Computed values

Calculations on the reaction Cl* + SiH3Me → H* + SiH2MeCl (SiH3Me = methylsilane) on Si(100) (2×1) reconstructed surface with every dimer atom capped by one Cl (1.18 nm² cell, gas at 10 Pa) with transition-state theory on ωB97M-V//r²SCAN+rVV10 (remark: r2SCAN+rVV10 missed its lab check on sticking probabilities) yield a log10 of the net rate per site in s⁻¹, ignoring competing reactions (150 °C) of -15.8, a log10 of the net rate per site in s⁻¹, ignoring competing reactions (250 °C) of -12.7, a log10 of the net rate per site in s⁻¹, ignoring competing reactions (350 °C) of -10.5 and a log10 of the net rate per site in s⁻¹, ignoring competing reactions (450 °C) of -8.9. With r²SCAN+rVV10, we obtain for an unsupported (100) nanosheet comprising 6 cationic layers of orthorhombic Pca21-ZrO₂ (polar axis c, with 1 HCl taken up on each face per 26 Å² cell) (remark: not checked against measurements) a mean bond length of O bound to 4 cations (at the surface) of 2.19 Å, a mean Bader charge of O bound to 4 cations (at the surface) of -1.34 e, a mean bond length of OH bound to 2 cations (at the surface) of 2.14 Å and a mean Bader charge of OH bound to 2 cations (at the surface) of -0.69 e. With ωB97M(2) with measured sublimation enthalpies and rev-vdW-DF2's formation energy of the solid, we obtain for the reaction Ru(chd)(CO)3(g) + 2 [Al(CH3)2Cl]2(g) → RuAl2(s) + 2 Al(CH3)Cl2(g) + chd(g) + 3 CO(g) + 6 CH3(g) (chd: 1,3-cyclohexadiene) (remark: the same calculation in ωB97M-V missed its lab check) a reaction enthalpy at 298 K of 13.78 eV. With HSE06, we obtain for a Si atom (bonded to 4 O at 1.62 to 1.66 Å; 0.6 Å into the amorphous SiO2 from the interface) in a stack of amorphous SiO₂ with a monoclinic ZrO₂(001) overlayer (remark: one small model of the interface) an intrinsic-atomic-orbital (IAO) charge of Si (ground state) of 1.75 e.